{"formula": "bare (111) face of copper", "case": "reaction Mo(PhEt)2 → C16H19Mo* + H* (by C-H scission; Mo(PhEt)2 = bis(ethylbenzene)molybdenum), supercell area of 1.48 nm²", "xc": "r2SCAN+rVV10", "remark": "this method missed its lab check on barriers; crowded by its periodic images; the adsorbed molecule is an ion; the path was followed in a higher electronic state; the saddle may be that of another motion", "activation barrier (from the adsorbed state) [eV]": 1.61}
{"formula": "a-Si2N2O with mixed termination (1.7 NH2 + 3.4 OH + 3.4 NH per nm²)", "case": "reaction O-H* + MoOCl4 → O-MoCl4(OH)*, surface cell area 1.18 nm², p = 10 Pa", "xc": "transition-state theory on HSE06-D3(BJ)//r2SCAN+rVV10", "remark": "r2SCAN+rVV10 missed its lab check on sticking probabilities; a lower path may exist; its edge-sharing tetrahedra may be unusually reactive; one patch of a glass that a learned potential made; the slab has a lower form; with estimated vibrations", "log10 of the rate constant of the reaction from the adsorbed state in s⁻¹ (250 °C)": 1.4}